Computed values

- reaction Ir(MeCp)(cod)* → Ir(cyclo[CCH2CH2CHCHCH2CH2CH])(MeCp)* + H* on Ir(111) precovered with 3.7 N per nm², 1.61 nm² cell, cod: 1,5-cyclooctadiene: rev-vdW-DF2 d(C–H) at the transition state for the bond being cleaved 1.73 Å, magnitude of the TS imaginary frequency with the slab atoms held fixed 722 cm-1, Bader charge on the adsorbate in the transition state (net) 0.33 e, ZPE(TS) − ZPE(reactant state) -0.23 eV
- reaction Rh(C2H4)2(acac)* → Rh(CH3C(O)CHC(CH2)O)(C2H4)2* + H* on Rh(211) precovered with 1.7 acac per nm², 1.78 nm² cell, acac: acetylacetonate: rev-vdW-DF2 d(C–H) at the transition state for the bond being cleaved 1.44 Å, magnitude of the TS imaginary frequency with the slab atoms held fixed 622 cm-1, Bader charge on the adsorbate in the transition state (net) -0.17 e, ZPE(TS) − ZPE(reactant state) -0.15 eV
- HCOOH(ads) → COOH(ads) + H(ads) on Ru(0001) with 1.3 nm⁻² of preadsorbed hexafluoroacetylacetonate, 1.59 nm² cell, hfac: hexafluoroacetylacetonate: rev-vdW-DF2 d(C–H) at the transition state for the bond being cleaved 1.40 Å, magnitude of the TS imaginary frequency with the slab atoms held fixed 481 cm-1, Bader charge on the adsorbate in the transition state (net) -0.47 e, ZPE(TS) − ZPE(reactant state) -0.17 eV